{"formula": "melilite-type dicalcium magnesium disilicate", "xc": "HSE06", "ε∞": 2.66, "n": 1.63, "birefringence δ": 0.008, "reflectivity below the band gap": 0.057, "electronic polarizability [Å³ per formula unit]": 13.0, "observed": "refractive index = 1.63 (akermanite, at 589 nm, single value for birefringent crystal), size of the birefringence = 0.006 (åkermanite)"}
{"formula": "melilite-type Y2Be2SiO7", "xc": "r2SCAN", "powder SHG coefficient [pm/V]": 0.39, "largest nonlinear optical coefficient d with fundamental and second harmonic polarised in the same direction [pm/V]": 0.53, "Miller's ratio [pm/V]": 0.028}
{"formula": "NdSeF", "sg": "P4/nmm", "case": "at 600 K", "xc": "r2SCAN", "third-order force as a percentage of the second-order force for classical thermal displacements": 22, "% of heat-carrying phonon scattering from 4ph processes": 12, "off-diagonal contribution to lattice thermal conductivity in percent": 8}
{"formula": "PrBi2O4Cl", "sg": "No. 123", "case": "p-type carriers", "xc": "HSE06", "600 K Seebeck coefficient when doped to 1e+18 carriers per cubic centimeter [μV/K]": 675, "600 K Seebeck coefficient when doped to 1e+19 carriers per cubic centimeter [μV/K]": 477, "600 K Seebeck coefficient when doped to 1e+20 carriers per cubic centimeter [μV/K]": 283, "600 K Seebeck coefficient when doped to 1e+21 carriers per cubic centimeter [μV/K]": 122}
{"formula": "Ti2Ge", "sg": "No. 189", "xc": "r2SCAN", "plasma energy ħω_p [eV]": 2.7, "rms electron speed at EF [×10⁶ m/s]": 0.29, "Allen–Dynes logarithmically averaged phonon energy [meV]": 24, "α²F(ω)/ω-weighted RMS phonon energy [meV]": 27, "product λ⟨ω²⟩ of electron-phonon coupling strength and mean-square phonon energy [meV²]": 170, "phonon energy at which the cumulative electron-phonon coupling λ(ω) reaches half its total [meV]": 27}
{"formula": "Sr2DyNbO6", "sg": "P21/c", "xc": "r2SCAN", "F_vib(50 K) [meV per atom]": 55, "F_vib(100 K) [meV per atom]": 52, "F_vib(200 K) [meV per atom]": 40, "F_vib(298 K) [meV per atom]": 20, "F_vib(600 K) [meV per atom]": -82, "F_vib(1000 K) [meV per atom]": -273}
{"formula": "Ca4Al2Si2O11", "sg": "No. 5", "xc": "r2SCAN", "remark": "signs depend on the cell's orientation", "piezoelectric constant d34 [pC/N]": -0.6, "piezoelectric constant d36 [pC/N]": -0.9}
{"formula": "SrSc2S4", "sg": "No. 62", "case": "p-type carriers", "xc": "r²SCAN + spin-orbit coupling", "600 K Seebeck coefficient when doped to 1e+18 carriers per cubic centimeter [μV/K]": 599, "600 K Seebeck coefficient when doped to 1e+19 carriers per cubic centimeter [μV/K]": 402, "600 K Seebeck coefficient when doped to 1e+20 carriers per cubic centimeter [μV/K]": 216, "600 K Seebeck coefficient when doped to 1e+21 carriers per cubic centimeter [μV/K]": 90}
{"formula": "CaCdGe", "sg": "No. 189", "xc": "r²SCAN + spin-orbit coupling", "remark": "The undoped crystal's own electrons and holes change the coefficient by 10 μV/K or more up to 10²⁰ per cm³ at 300 K, up to 10²⁰ at 600 K and up to 10²⁰ at 900 K, and the second set's often at heavier doping and lower temperature too. Those values, of which some even have their sign reversed, hang on the overlap, and on giving electrons and holes the same relaxation time. r2SCAN can close a real gap. HSE06 gives these bands no gap", "undoped Seebeck coefficient α at 300 K (scattering rate ∝ DOS) [μV/K]": 17, "undoped Seebeck coefficient α at 600 K (scattering rate ∝ DOS) [μV/K]": 18, "undoped Seebeck coefficient α at 900 K (scattering rate ∝ DOS) [μV/K]": 8}
{"formula": "InCrTeO6", "sg": "P-31c", "case": "at 300 K", "xc": "r²SCAN+U", "a-axis phonon thermal conductivity κph [W/(m K)]": 19, "LTC along the b-axis [W/(m K)]": 19, "κ_lat (c axis) [W/(m K)]": 15}
{"formula": "LiInRh4O8", "sg": "No. 216", "xc": "r²SCAN + spin-orbit coupling", "remark": "The undoped crystal's own electrons and holes change the coefficient by 10 μV/K or more up to 10¹⁸ per cm³ at 600 K and up to 10²⁰ at 900 K, and the second set's often at heavier doping and lower temperature too. Those values, of which some even have their sign reversed, hang on the gap, and on giving electrons and holes the same relaxation time. r2SCAN usually makes a gap too narrow. HSE06 gives these bands a gap of 2.36 eV", "intrinsic conductivity normalised by the relaxation time τ at 600 K [×10¹⁸ per Ω m s]": 0.0029, "intrinsic conductivity normalised by the relaxation time τ at 900 K [×10¹⁸ per Ω m s]": 0.11}
{"formula": "RbSm2CuSe4", "sg": "No. 63", "xc": "r²SCAN and r²SCAN+rVV10", "highest infrared-active longitudinal optical mode frequency [cm-1]": 216}